Computed values

compound	symmetry	theory	bulk modulus [GPa]
TiIrO4	Cmmm	SevenNet-0 (machine-learned potential)	221
BaSrTiSnO6	Pmm2	LDA	164
Cd2MgZnS2Se2	Fmm2	PBE	53
MgSnBi2	R3m	SevenNet-l3i5 (machine-learned potential)	24
Cd2Zn3S3Te2	R3m	SevenNet-l3i5 (machine-learned potential)	49
Hf3ZrSi4S4	I4mm	PET-MAD-S 1.6+D3(BJ) (machine-learned potential)	136
InGaSc2O6	Cm	MACE-MPA-0+D3(BJ) (machine-learned potential)	122
ordered In0.8Ga0.2Sb	Imm2	MACE-MPA-0 (machine-learned potential)	42
ordered Mg0.8Zn0.2O	I4/mmm	MACE-MPA-0+D3(BJ) (machine-learned potential)	163
Sr3CaAl6O13	R3m	SevenNet-l3i5 (machine-learned potential)	85
Hf2TaNbC4	P4/mmm	PET-MAD-S 1.6 (machine-learned potential)	244
Ba3Al3Si2Ge	R32	MACE-MPA-0 (machine-learned potential)	42
AlGa2As3	I-4m2	PBE	63
Ta3NbAs4P4	Cm	PET-MAD-S 1.6 (machine-learned potential)	132
WTiSi2	P-6m2	PET-OMAD-S (machine-learned potential)	175
Ta3NbGe2Se2	C2	PET-MAD-S 1.6 (machine-learned potential)	168